Simulation summary

At the r2SCAN level, the 15 O atoms (those within 4 Å of the defect) at an O vacancy holding one H (charge -1; as H on metal; the missing O was bonded to 2 In, 1 Ga and 1 Zn; nearest metals Zn at 2.1 Å, Ga at 2.2 Å, In at 2.6 Å, Ga at 3.2 Å and In at 3.2 Å) in low-density amorphous InGaZnO$_{4}$ (4.75 g/cm³) (remark: not checked against measurements; a learned potential made the glass; it may ionize in a larger cell; metals trap two of the electrons, and in HSE06 such forms are almost never as stable as charge +1; includes a lasting rearrangement of the glass; without the cell's charged background, about 0.2 eV higher per unit of positive charge) shows an initial-state contribution to the mean oxygen 1s binding-energy shift from the same atoms in the absence of the defect of 0.02 eV.
At the PBEsol level, body-centered cubic vanadium metal (r2SCAN-optimized geometry) shows a ρ₀ × λ, isotropic constant electron mean free path of 3.45 ×10⁻¹⁶ Ω m².
At the ωB97M-V//ωB97X-D3(BJ) level, the gas-phase dissociation WH3⁺ (rearranged) → WH2⁺ (rearranged) + H (remark: not checked against measurements; a ground state's spin is unsure) shows a ΔE$_{diss}$(0 K) of 2.62 eV.
At the PBEsol (partly with r2SCAN force constants) + T-matrix and Boltzmann transport level, Sb on the Ga site (Sb$_{\mathrm{Ga}}$) in zinc-blende gallium monoarsenide (No. 216) (charge state +2, free-carrier scattering neglected, defect concentration 1 × 10²⁰ cm⁻³) (remark: the same calculation in r2SCAN missed its lab check on dopants that give free carriers; the defect's scattering is probably a little low; the change in the bonds probably reaches beyond the atoms calculated; from a small supercell, whose images affect the defect strongly) shows an average inverse relaxation time for phonon-defect scattering at 0.5 THz (force-constant change ΔK only) of 0.0063 ns⁻¹, an average inverse relaxation time for phonon-defect scattering at 1 THz (force-constant change ΔK only) of 0.12 ns⁻¹, an average inverse relaxation time for phonon-defect scattering at 1.5 THz (force-constant change ΔK only) of 1.4 ns⁻¹, an average inverse relaxation time for phonon-defect scattering at 2 THz (force-constant change ΔK only) of 26 ns⁻¹, an average inverse relaxation time for phonon-defect scattering at 3 THz (force-constant change ΔK only) of 15 ns⁻¹ and an average inverse relaxation time for phonon-defect scattering at 4 THz (force-constant change ΔK only) of 3.4 ns⁻¹.
According to optB88-vdW//rev-vdW-DF2, CCHCHCHC(C)CHC* dissociation to CCHC(C)CHCHCC* + H* on O/Ru(0001) with 3.9 O atoms/nm² (slab area 1.02 × 10⁻¹⁴ cm² per cell) (remark: not checked against measurements; the layer rearranges into a higher form than its reference, and a lower one may exist) has a surface reaction energy ΔE, each adsorbate in its own cell of 1.08 eV.
At the r2SCAN-D4//ωB97X-D3(BJ) level, the reactant complex of the gas-phase ligand exchange Pt(MeCp)(CH3)3 + Al(CH3)3 → Pt(CH3)4 + Al(MeCp)(CH3)2 (singlet state) (remark: not checked against measurements) shows a ΔH(298 K) relative to separated reactants of -11.9 kJ/mol.
At the harmonic transition-state theory on rev-vdW-DF2 level, the reaction AlH3(N(CH3)3)* → AlH2(N(CH3)3)* + H* on Al-terminated θ-CuAl2(001) precovered with 2.2 dmap per nm² (1.83 nm² cell, dmap: 1-dimethylamino-2-propoxide) (remark: this method missed its lab check on clean surfaces' barriers; the surface itself rearranges; the saddle has no imaginary mode on a rigid slab; may be too fast, as any rise to the separated fragments isn't counted) shows a log10 of the forward rate constant in s⁻¹ at 200 °C of 7.5, a log10 of the forward rate constant in s⁻¹ at 300 °C of 8.5 and a log10 of the forward rate constant in s⁻¹ at 400 °C of 9.1.
At the CCSD(T)//PBE0-D3(BJ) level, the gas-phase reaction CH3F → CH2F + H shows a BDE at 298 K of 421.8 kJ/mol.
At the RPBE//rev-vdW-DF2 level, the reaction Ti(N(CH3)2)2(C2H4)Cl* → Ti(N(CH3)2)2Cl* + C2H4* on Al-terminated γ-TiAl(110) (remark: this method puts whole depositions too far uphill) shows a surface reaction energy ΔE, each adsorbate in its own cell of 0.06 eV.
According to HISS, interstitial H in amorphous Ga-Zn oxide (Ga:Zn = 2:1) (Fermi level at the conduction band minimum, against ½H2) (remark: a learned potential made the glass; the activation energy is too high, to judge by measurements) has a spread (σ) between samples of the lowest formation energy plus long-range migration barrier, charge +1 of 0.21 eV.
According to r2SCAN with spin–orbit coupling, RhSe$_{2}$ (rhodium diselenide) (No. 62) (r2SCAN-optimized geometry with lattice parameters b < c < a) (remark: it has a gap, or nearly one, in some functional, so may be no metal) has a ballistic-limit conductance per cross-sectional area, current crossing the (111) plane of 0.0484 ×10¹⁵ S/m².
According to PBE0-D3(BJ)//ωB97X-D3(BJ), the gas-phase DEA channel ZrCl$_{4}$(thf) + e⁻ → Cl⁻ + ZrCl$_{3}$(thf) (thf: tetrahydrofuran) (remark: not checked against measurements) has an E$_{th}$ (thermochemical, 0 K) of 1.18 eV.
According to RPBE, As substitutional for Si at the C11b MoSi$_{2}$ (211) twin boundary (Γ = 1/0.85 atoms/nm²) (remark: not checked against measurements) has a solute segregation energy to the energetically preferred site from a substitutional site in bulk MoSi$_{2}$ (negative if bound) of -0.57 eV.
According to ωB97M-V//ωB97X-D3(BJ), the gas-phase fragmentation of the rearranged Ta(GeH$_{3}$)Cl$_{4}$⁺ cation to Ta(GeH$_{3}$)Cl$_{3}$⁺ and atomic chlorine (remark: not checked against measurements) has a ΔE$_{diss}$(0 K) of 2.98 eV.
At the HSE06 level, Na on the Ga site (Na$_{\mathrm{Ga}}$) in wurtzite gallium mononitride (charge 0, spin 1, about Cs symmetry, nucleus: N with 3 Ga at 1.87 to 1.88 Å and 1 Na at 2.18 Å, 3.64 Å from the atom with the most spin) shows a N$_{p}$↑ − N$_{p}$↓ in the atom's PAW sphere of 0.041 electrons.
According to r2SCAN molecular dynamics, the recoil ejection of Cl from the surface of chlorinated monoclinic HfO2(-111), with 2.3 terminal Cl and 6.9 bridging Cl per nm² (kick along the outward normal to the Cl atom, which has 2 Cl-Hf bonds to the surface and lies 0.69 Å below the highest atom, 1.31 nm² cell at 0 K, one trajectory after a recoil of 6.276 eV) has a Cl kinetic energy perpendicular to the surface at 9.17 fs of 5.49 eV, a Cl kinetic energy perpendicular to the surface at 19.6 fs of 4.18 eV, a Cl kinetic energy perpendicular to the surface at 29.52 fs of 3.22 eV, a Cl kinetic energy perpendicular to the surface at 43.26 fs of 2.32 eV, a Cl kinetic energy perpendicular to the surface at 59.35 fs of 1.66 eV and a Cl kinetic energy perpendicular to the surface at 77.29 fs of 1.20 eV.
At the PBEsol on rescaled r2SCAN geometries level, an extra O atom in amorphous W2N (mean over cells, most stable site half filled in equilibrium with ideal triplet O2 gas) (remark: not checked against measurements; a cell of the glass isn't fully settled; a learned potential made the glass) shows a decimal logarithm of the gas-phase pressure in bar at 25 °C of -92.9, a decimal logarithm of the gas-phase pressure in bar at 100 °C of -72.3 and a decimal logarithm of the gas-phase pressure in bar at 400 °C of -35.8.
According to PBEsol, wurtzite GaN doped with 16.7% La on the cation sites ((0001) film with ε$_{xx}$ = ε$_{yy}$ = +2% in the film plane, one Ga$_{40}$La$_{8}$N$_{48}$ SQS supercell, all dipoles reversed together via the layered hexagonal structure) (remark: the same calculation in r2SCAN+rVV10 missed its lab check; real films switch at far lower fields) has a theoretical intrinsic coercivity from the steepest slope of the polarization-reversal path, forward of 31.9 MV/cm and a backward-switching intrinsic E$_{c}$, from the steepest gradient of the energy–polarization path of 32.3 MV/cm.
At the r2SCAN on r2SCAN+rVV10 geometries level, a C atom (bonded to H, O and 2 C) of gaseous 1-dimethylamino-2-propanol (Hdmap) (molecule in isolation) shows a ground-state q$_{Bader}$(C) of 0.66 e and a Q$_{Bader}$ of C (final state, incl. core-hole charge) of -0.54 e.
At the r2SCAN+rVV10 level, perovskite SrTiO3 with 3 Ba for Sr in 4 formula units (lowest arrangement found, (110) film at 0% biaxial strain, space group Pm) (remark: not checked against measurements; for one orientation of the dopants) shows a maximum displacement of oxygen atoms from their ideal sites of 0.05 Å.
According to HSE06, AgMo6Te6 (C2/m) (r2SCAN structure, axes b < c < a) (remark: without dispersion, so weakly bound layers or chains may lie too far apart) has a ρλ product (constant mean free path, from the direction-averaged conductivity) of 75.1 ×10⁻¹⁶ Ω m².
At the PBEsol on HSE06 geometries level, interstitial Si (Si$_{\mathrm{i}}$) in 4H-carborundum (4H polytype, charge +3, spin 1/2, about C3v symmetry, nucleus: C with 4 Si at 1.81 to 1.90 Å, 3.64 Å from the atom with the most spin, mean of 3 alike) (remark: this charge is never the stable one) shows an isotropic ¹³C hyperfine coupling constant of 4.89 MHz, an anisotropic ¹³C HFC A$_{aniso}$ (A∥ = A$_{iso}$ + 2A_aniso) of 0.47 MHz and a net unpaired spin inside the atomic Voronoi polyhedron of 0.004 electrons.
At the r2SCAN on r2SCAN+rVV10 geometries level, intact adsorbed GaEt3 on 0.5 ML O(3-fold hollow)/Mo(110)-(2×1) (adsorbate coverage of 0.89 per nm²) (remark: at best metastable, as a reacted form is lower) shows an adsorbate-modified work function of 4.81 eV.
At the r2SCAN-D4//ωB97X-D3(BJ) level, gaseous MoO2(OMe) (name: methoxodioxomolybdenum) (remark: not checked against measurements) shows an ionization energy without geometry relaxation of 8.76 eV, an adiabatic ionization energy of 8.47 eV, a VEA of 1.34 eV, an adiabatic electron affinity of 1.58 eV and a vertical detachment energy of the anion of 1.65 eV.